Simulation summary

## AlMe2(OiPr) adsorbed on Ge(100)-(2×1), with one Cl on each dimer atom, coverage 0.78 per nm², reacted: AlC5H13OCl (with Cl from the surface, on Ge)
r²SCAN+rVV10 results
remark: not checked against measurements; counts from the monomer, though the vapour can be largely dimers; other products may be lower
ΔE$_{ads}$, reactive, from the gas phase (exothermic < 0): -1.00 eV

## Si$_{2}$Cl$_{6}$ on clean monoclinic HfO$_{2}$(001), coverage 0.95 per nm², reacted: split into Si2Cl4 (on O) and 2 × Cl (on Hf), 2 Si-Cl bonds opened
r²SCAN+rVV10 results
remark: not checked against measurements; the surface is metastable, as it has a lower form; other products may be lower
ΔE$_{ads}$, reactive, from the gas phase (exothermic < 0): -5.07 eV